Simulation summary

crystal, symmetry, functional, result, measured
4H-NbSe₂, "P-6m2, no. 187", r2SCAN+rVV10, bulk modulus 45 GPa, NbSe2 (P63/mmc): bulk modulus = 41 GPa
YZr2Cu4Ge4, Immm, r2SCAN, "number of 4d electrons per yttrium atom in filled states 2.3; yttrium 4d band centre (filled states only, Fermi level at zero) -2.98 eV; number of 4d electrons per zirconium atom in filled states 3.1; zirconium 4d band centre (filled states only, Fermi level at zero) -2.82 eV; number of 3d electrons per copper atom in filled states 9.7; copper 3d band centre (filled states only, Fermi level at zero) -3.94 eV", -
Hf₃ZnO, "Cmcm, no. 63", r2SCAN, "ε″ (interband, 0.5 eV) 35; ε″ (interband, 0.75 eV) 24; ε″ (interband, 1 eV) 21; ε″ (interband, 1.25 eV) 21; ε″ (interband, 1.5 eV) 22; ε″ (interband, 2 eV) 16", -
CsEuI₃, "P4/mbm, no. 127", r2SCAN+rVV10, Eu spin moment magnitude (with SOC) 6.90 μ_B, -
RbLuZnO3, Cmcm, HSE06, calculated minimum direct band gap 4.41 eV; calculated band gap including spin-orbit coupling 4.27 eV, -
Ba8Hf3Sb4O24, I4/mmm, r2SCAN, NN Sb–O separation 1.90 Å; NN Hf–O separation 2.07 Å; NN Ba–O separation 2.76 Å, -
PdGeIrO₆, "P-31c, no. 163", r2SCAN, principal component of the electric field gradient at the germanium site 1.27 ×10²¹ V/m²; asymmetry parameter of the electric field gradient at Ge 0.00; absolute value of eQV_zz/h at the germanium nucleus 6.03 MHz; highest-frequency Ge NQR line 1.01 MHz; principal component of the electric field gradient at the oxygen site -11.9 ×10²¹ V/m²; asymmetry parameter of the electric field gradient at O 0.53, -
PtSO₄, "Cc, no. 9", r2SCAN+rVV10, hole effective mass along [010] 5.9 m0; effective mass of holes at 3° to the a-axis 6.0 m0; m_h at 3° to the (001) plane normal 36 m0, -
Cu2SBr2, C2/m, r2SCAN, average Bader volume of Cu 14.6 Å3; average Bader volume of S 25.2 Å3; average Bader volume of Br 31.8 Å3, -
CsYbS₂, "P6₃/mmc, no. 194", r2SCAN+rVV10, Yb spin moment magnitude (with SOC) 0.69 μ_B, -
Sr₂FeNpO₆, "P2₁/c, no. 14", r2SCAN+U, saturation magnetization 0.42 T, -
MnRh₄CuAl₂, "P4/mmm, no. 123", r2SCAN, density of states at the Fermi level 0.54 per eV per atom, -